Computed values

| Formula | Symmetry | System | Functional | Remark | Result |
|---|---|---|---|---|---|
| amorphous In-Ga oxide (In:Ga = 3:1) | - | O atom (bonded to 2 In and 1 Ga at 1.86 to 2.18 Å), defect-free, quenched sample 8 | r2SCAN with semicore states | such values missed their lab check; a learned potential made the glass | oxygen-17 quadrupolar coupling C_Q 4.02 MHz |
| 3C-CSi | F-43m | Fe on the Si site, net spin 3 μB at charge +1 and 4 μB at charge 0 | HISS | - | ΔQ (+1/0) 0.76 amu^½ Å; peak atomic displacement for the +1/0 charge-state pair 0.06 Å |
| Mo vacancy near the amorphous HfO2/monolayer MoS2 interface | - | 3.0 Å into the monolayer MoS2 from interface 1, at a site bonded to 6 S | TASK | one site in one model; includes a wider rearrangement of the stack; the carrier is trapped on other atoms nearby; not converged with the cell's size; the same calculation in HSE06 missed its lab check | thermodynamic charge transition level ε(+4/+3) relative to the valence band maximum of monolayer MoS2 0.16 eV; thermodynamic charge transition level ε(+3/+2) relative to the valence band maximum of monolayer MoS2 0.69 eV; thermodynamic charge transition level ε(+2/+1) relative to the valence band maximum of monolayer MoS2 0.90 eV; thermodynamic charge transition level ε(+1/0) relative to the valence band maximum of monolayer MoS2 1.32 eV; thermodynamic charge transition level ε(0/-2) relative to the valence band maximum of monolayer MoS2 1.35 eV |
| p(2×2) asymmetric-dimer phase of bare Si(100) | - | band of the antisymmetric Hf-Cl stretch of Cl bonded to Hf (mixed with the motion of the slab's own bonds; one mode per cell) at the reacting site after the step HfCl3* → HfCl2* + Cl* (earlier: HfCl4 dissociates at its bond to Cl), 1.2 nm² cell | DFT (PBEsol) | the product may have lower forms; less sure, as it couples to atoms that were held | harmonic frequency 395 1/cm |
| reactant complex (RC) for the ligand-exchange reaction InH(CH3)2 + BH3 → InH2(CH3) + BH2CH3 in the gas phase | - | singlet | r2SCAN-D4//ωB97X-D3(BJ) | not checked against measurements | H_rel (298 K, separated reactants as zero) -157.0 kJ/mol |
| amorphous InGaZnO4 (cooled at 3 K/ps) | - | O atom (neighbours Zn at 2.03 Å (which has 3 O), In at 2.15 Å (6 O), In at 2.16 Å (6 O), In at 2.31 Å (6 O); 2.64 Å from the defect) at an O vacancy with one H 2.2 Å away (charge -1; as H on metal; the missing O was bonded to 2 Ga and 1 Zn; the metals nearest to the vacant site are Ga at 1.6 Å, Ga at 1.6 Å, Zn at 2.1 Å, Ga at 3.2 Å and Zn at 3.4 Å) | r2SCAN ΔSCF | not checked against measurements; a learned potential made the glass; metals trap two of the electrons, and in HSE06 such forms are almost never as stable as charge +1; without the cell's charged background, about 0.2 eV higher per unit of positive charge | O 1s binding energy relative to the average for oxygen in the defect-free film -0.69 eV |
| tetragonal O3SrTi | - | Cr on the Ti site, charge 0, spin 1, about C1 symmetry, nucleus: O with 1 Cr at 1.81 Å, 1 Ti at 2.12 Å and 2 Sr at 2.63 to 2.67 Å, 1.81 Å from the atom with the most spin | r2SCAN on HSE06 geometries | some of the distortion may be the host's own; the sign means little, as η is near 1 | ¹⁷O quadrupole coupling constant 3.14 MHz |
| amorphous 5:1:3 indium-gallium-zinc oxide | - | nearest metal to an H on metal at an O vacancy holding one H (charge +1) | HSE06 ΔSCF on r2SCAN geometries | not checked against measurements; a learned potential made the glass; without the cell's charged background, about 0.2 eV higher per unit of positive charge | mean Ga 2p core-level binding-energy shift over 5 Ga sites (relative to the Ga mean in the defect-free film) 0.43 eV; lowest Ga 2p binding energy shift among 5 Ga sites with respect to the Ga average in the defect-free film 0.21 eV; Eb(Ga 2p, highest of 5 Ga sites) − Eb(Ga 2p, defect-free film mean) 0.76 eV |